Task: estimate the r2SCAN+rVV10 result for monoclinic ScCu2YTe4 in P2/m, #10.
Answer: one-dimensional r.m.s. amplitude of vibration of yttrium atoms at 0 K 0.043 Å, one-dimensional r.m.s. amplitude of vibration of copper atoms at 0 K 0.053 Å, one-dimensional r.m.s. amplitude of vibration of scandium atoms at 0 K 0.052 Å and one-dimensional r.m.s. amplitude of vibration of tellurium atoms at 0 K 0.040 Å

Q: What does r2SCAN give for orthorhombic CrMg2SrN4 in Pmn21, #31 (remark: without LO-TO splitting)?
A: The ω_max(Γ) is 898 cm^-1.

Q: What does r2SCAN + spin-orbit coupling give for monoclinic GeIrTe in P21/c, #14 (remark: The undoped crystal's own electrons and holes change the coefficient by 10 μV/K or more up to 10¹⁸ per cm³ at 900 K, and the second set's often at heavier doping and lower temperature too. Those values hang on the gap, and on giving electrons and holes the same relaxation time. r2SCAN usually makes a gap too narrow. HSE06 gives these bands a gap of 1.32 eV)?
A: The intrinsic thermopower at 600 K is 189 μV/K and the intrinsic thermopower at 900 K is 135 μV/K.

Q: What does r2SCAN give for BaSr3Ge2 in Pmc21?
A: The mean force-constant self-term for Ba is 45 N/m, the mean force-constant self-term for Sr is 55 N/m and the mean force-constant self-term for Ge is 55 N/m.